Computed values

La$_3$BO$_3$N$_2$ (space group Pnma, #62) | DFT (r2SCAN) | V/N: 14.4 Å³ per atom
La3GaO6 (space group Cmc21) | derived from HSE06, and from the study of doping limits (r2SCAN, against HSE06's band edges) | Fermi energy range ΔE$_F$ between the two doping limits: 3.39 eV
full-Heusler ScAu$_2$Al | DFT (r2SCAN) | ρ$_{calc}$: 11.01 g/cm³ | energy relative to competing phases: 30 meV per atom | E$_{coh}$: 4.35 eV/atom | electronic DOS g(E$_F$): 0.44 per eV per atom
Ga$_{27}$Sb$_{26}$N (space group P1, #1) | hybrid DFT (HSE06) | formation energy from the elements: -0.22 eV/atom
Ti10O13 (space group C2/m), (205) surface | DFT (PBEsol) | surface energy per unit area: 1.01 J/m^2
Sr$_4$Hf$_3$TiO$_{12}$ (space group P$\bar{1}$, #2) | DFT (r2SCAN) | formation energy from the elements: -3.59 eV/atom
W$_5$Mo (space group Cmmm, #65) | DFT (r2SCAN) | compression modulus: 313 GPa
RuSi$_2$ (space group Cmce, #64) | DFT (r2SCAN) | formation energy E$_f$ of the most favorable swap defect between two different elements: 2.90 eV
alpha-BaAlF$_5$ | DFT (r2SCAN) | ρ$_{calc}$: 4.59 g/cm³ | energy relative to competing phases: -6 meV per atom | E$_{coh}$: 5.49 eV/atom [experiment: density = 4.53 g/cm³ (α, orthorhombic, powder)]
L12 ScPd$_3$(110) slab (space group Pm$\bar{3}$m, #221) | DFT (r2SCAN) | workfunction: 4.23 eV
η-carbide-type Ti$_3$Cu$_3$O | DFT (r2SCAN) | elongation of the crystal's equilibrium form: 1 | flatness of the Wulff construction: 1 | Wulff-shape surface energy Σγ_hkl A$_{hkl}$/ΣA_hkl: 1.97 J/m^2 | 5 nm particle formation energy: -0.726 eV/atom | degree of sphericity of the equilibrium crystal habit: 0.98
Mo$_3$Co$_3$N (space group Fd$\bar{3}$m, #227) | r2SCANh | V/N: 12.0 Å³ per atom
Ho$_5$Tl$_4$(11$\bar{2}$2) slab (space group P6$_3$/mcm, #193) | DFT (r2SCAN) | workfunction: 3.65 eV
RaSr$_3$Ti$_4$O$_{12}$ (space group Im$\bar{3}$m, #229) | hybrid DFT (HSE06) | calculated bandgap: 3.31 eV
TaNb$_2$O$_6$ (space group P4$_2$/mnm, #136) | DFT (r2SCAN) | V/N: 11.9 Å³ per atom
Mg$_3$In$_2$Se$_6$ (space group R3, #146) | DFT (r2SCAN) | formation energy from the elements: -1.10 eV/atom
langasite-type Ba$_3$Fe$_3$SbSi$_2$O$_{14}$ | hybrid DFT (HSE06) | formation energy from the elements: -2.46 eV/atom
NaBiTe$_2$ (space group R$\bar{3}$m, #166) | DFT (r2SCAN) | formation energy from the elements: -0.65 eV/atom
BGO (Bi$_4$Ge$_3$O$_{12}$) | hybrid DFT (HSE06) | formation energy from the elements: -1.47 eV/atom
MgTe (space group F-43m), P on Te's site | r2SCAN+rVV10, against HSE06's band edges | defect acceptor level above the valence band edge: 0.98 eV | depth of the deepest CTL from the closest band edge: 0.98 eV
Hf$_2$BBi (space group P6$_3$/mmc, #194), O$_{i}$ | DFT (r2SCAN) | binding energy E$_b$ of one inserted O atom: 3.09 eV | relaxation volume of one O interstitial: 8.9 Å3 | change in total magnetization of the cell upon insertion of one O atom: 0.00 μ_B
Y$_4$InSe$_6$ (space group Cmcm, #63) | r2SCAN+rVV10 | V/N: 26.8 Å³ per atom
Sc$_2$Ti$_2$O$_7$ (space group Fd$\bar{3}$m, #227) | r2SCAN+U | ρ$_{calc}$: 4.19 g/cm³ | energy relative to competing phases: 84 meV per atom
Ag$_{16}$Ga$_7$Al$_8$BSe$_{32}$ (space group I$\bar{4}$, #82) | HSEsol | formation energy from the elements: -0.63 eV/atom